{"formula": "adsorbate-free TiN(100)", "case": "one impact of a neutral 35 eV Ar atom, incident along the normal, aimed at a point 0.1 Å from the highest atom, which is N, on a line that passes 0.10 Å from N at the top and 0.10 Å from Ti 2.2 Å below the top, slab at 0 K, at the moment of the greatest force on the projectile", "xc": "r²SCAN+rVV10 on r²SCAN geometries", "remark": "not checked against measurements; one trajectory, not a mean", "potential energy relative to the slab at rest and the projectile at infinity [eV]": 17.55}
{"formula": "InP", "case": "Ga-on-P substitution (GaP), charge +3, spin 1/2, about Cs symmetry, nucleus: In with 3 P at 2.51 to 2.56 Å and 1 Ga at 2.78 Å, 2.78 Å from the atom with the most spin, mean of 2 alike", "xc": "hybrid DFT (HSE06)", "remark": "this charge is never the stable one; the isotropic part lacks core polarization", "Fermi contact hyperfine parameter a of ¹¹⁵In [MHz]": 258, "anisotropic ¹¹⁵In hyperfine interaction constant b (A∥ = a + 2b) [MHz]": 66.8}
{"formula": "cubic Y2O3", "sg": "Ia-3, cubic", "case": "Ti-on-Y substitution (TiY), in its lowest form at each charge", "xc": "DD-r²SCAN", "remark": "the supercell may bias an open shell's anisotropy; not checked against measurements", "strain derivative of the formation energy in charge state 0 under tensile biaxial strain in the (001) plane [meV/%]": 103, "strain sensitivity of the defect formation energy under [110] uniaxial tensile stress, signed minimum over orientations (q = 0) [meV/%]": 38, "strain derivative of the defect formation energy for uniaxial stress along [110] (tensile strain positive), charge state 0, maximum over defect orientations [meV/%]": 46}
{"formula": "clean Mo(110)", "case": "C atom (in C5H5; bonded to H and 2 C, and to Mo of the surface) of the adsorbed product of the step CoCp2 → Co(C5H5)* + C5H5*, coverage 0.89 per nm²", "xc": "r²SCAN on r²SCAN+rVV10 geometries", "remark": "the product may have lower forms", "Bader effective charge of carbon in the ground state [e]": -0.19, "atoms-in-molecules (AIM) charge on C with the core vacancy present and its charge counted [e]": -1.27, "increase in the adsorbate's Bader electron population with the core hole (an overestimate of the charge transfer)": 0.88}
{"formula": "aqueous [Mn(CH2N5)(OH)(H2O)4]", "case": "distorted octahedral, sextet, ligand bound by 1 ring N; ligand, in any protonation state: 5-aminotetrazolate", "xc": "B3LYP-D4/C-PCM with no outer waters", "Mn–N(ring) distance [Å]": 2.181, "Mn–O(hydroxo) bond length [Å]": 2.022, "d_min(Mn–OH2) [Å]": 2.262, "Mn–H2O bond length (max) [Å]": 2.454}
{"formula": "SiCl2* dissociation to SiCl* and Cl* on the Co/Si-terminated CoSi(100) surface at a preadsorbed O coverage of 10.2 nm⁻²", "case": "1.17 nm² cell", "xc": "rev-vdW-DF2", "remark": "not checked against measurements; the surface itself rearranges; the layer rearranges into a lower form than its reference; an adsorbed state may be short-lived; may include a further rebuilding of the surface", "reaction energy with each species adsorbed separately [eV]": -0.09}
{"formula": "OsSi", "sg": "Pm-3m, cubic", "case": "free-standing [100] NW (diameter 0.94 nm), 16 atoms per repeat, as Os8Si8", "xc": "DFT (r2SCAN)", "remark": "magnetic here, unlike the bulk, perhaps spuriously; functionals differ widely on its moments; its moments gain little, and may vanish with more k-points", "highest atom-resolved magnetic moment [μ_B]": 0.13, "minimum atomic magnetic moment m_min (negative when opposite to the largest moment) [μ_B]": -0.01, "net magnetic moment per 16-atom cell (sum of atomic moments) [μ_B]": 0.80}
{"formula": "amorphous In-Ga-Zn-O (In:Ga:Zn = 1:3:6)", "case": "O atom (neighbours Ga at 1.86 Å (which has 4 O), Ga at 1.89 Å (4 O), In at 2.17 Å (7 O); 3.36 Å from the defect) at an O vacancy (charge +2; the missing O was bonded to 1 Ga and 2 Zn; nearest metals Zn at 2.3 Å, Zn at 2.4 Å, Zn at 2.9 Å, Ga at 3.0 Å and Ga at 3.1 Å)", "xc": "r²SCAN with half a core hole", "remark": "such values missed their lab check; a learned potential made the glass; includes a lasting rearrangement of the glass", "ΔE_onset (O K-edge XAS, relative to the same atom without the defect) [eV]": 0.31, "O K-edge XAS spectral centroid relative to that of the same atom in the absence of the defect [eV]": -0.31}
{"formula": "AlH2(acac)(ads) → AlH2(ads) + acac(ads) on Ir(111)", "case": "acac: acetylacetonate", "xc": "rev-vdW-DF2", "remark": "this method missed its lab check; the barrier may be far too high, as the path may not begin at the reactant's lowest pose", "saddle-point energy with respect to the gaseous reactant [eV]": -1.45}
{"formula": "Si cluster model Si(SiH3)3-H undergoing Si-H oxidation by aqueous HO2⁻", "case": "2 further explicit waters, etchant at 1 mol/L, multistep oxidation", "xc": "LC-ωPBE-D3(BJ)/SMD//B3LYP-D4", "remark": "this method missed its lab check", "Gibbs free energy barrier at 25 °C (largest rise from the reactants or any preceding minimum) [kJ mol⁻¹]": 127.2, "decadic logarithm of the Eyring–Polanyi rate per bond in s⁻¹ at 25 °C with etchant at 1 mol dm⁻³": -9.5}
{"formula": "B1-phase GaN with Li occupying 12.5% and Si occupying 25% of cation sites", "case": "stress-free, one quasi-random Ga30Si12Li6N48 cell", "xc": "HSE06 on r²SCAN+rVV10 geometries", "remark": "this method missed its lab check", "calculated band gap (counting any defect levels) [eV]": 2.77}
{"formula": "amorphous indium-zinc oxide (5:1 In:Zn)", "case": "Zn atom (bonded to 5 O at 1.93 to 2.36 Å), defect-free, quenched sample 3", "xc": "HSE06 on r²SCAN geometries", "remark": "such values missed their lab check; a learned potential made the glass", "⁶⁷Zn NMR quadrupolar coupling parameter C_Q [MHz]": 17.7}
{"formula": "Si0.5Ge0.5(100) with OH at each dimer's Si site and H at its Ge site, arranged on alternate sides of the dimer row", "case": "band of the antisymmetric C-H stretch of CH3 bonded to N (the higher in wavenumber of 2 such; 3 modes per cell) at the reacting site after the step O-H* + Hf(NMe2)4 → O-Hf(NMe2)3* + HNMe2, 1.2 nm² cell", "xc": "DFT (PBEsol)", "remark": "not checked against measurements; one random arrangement of the alloy; the product may have lower forms; rough, from few k-points", "IIR per cell (in-plane, x + y) [km/mol]": 53}
{"formula": "BeSe", "sg": "F-43m, cubic", "case": "cleavage along the (110) plane, cut between atomic planes 1.83 Å apart, with Be and Se outermost on both sides", "xc": "HSE06 on r²SCAN geometries", "remark": "not checked against measurements", "relaxed cleavage energy (sum over both faces, 1×1 cell) [J m⁻²]": 1.079}
{"formula": "clean Ag(111)", "case": "ordered monolayer of the thiol C11H22S (R-SH → RS* + ½ H2, R = undec-10-enyl), 4.63 molecules per nm², 1 per cell", "xc": "optB88-vdW on rev-vdW-DF2 geometries", "remark": "not checked against measurements; noisy by about 0.05 eV", "work function of the surface without the monolayer [eV]": 4.80}
{"formula": "phosphosilicate glass (PSG) with P:Si = 1:8 (Si32P4O74 model)", "case": "reaction P=O + HCl → P(Cl)-OH of one molecule with one P=O bond, at one 1.45 Å bond picked as typical, with the attacked P bonded to O at 1.45, O at 1.55, O at 1.55 and O at 1.59 Å, and the double bond's O to 1 P", "xc": "PBE0-D3(BJ) on r²SCAN+rVV10 geometries", "remark": "the same calculation in r2SCAN+rVV10 missed its lab check on reaction energies; the glass is a bond-switching model", "product-state energy with the free molecule plus empty glass as the zero of energy (negative = more stable) [eV]": 0.97}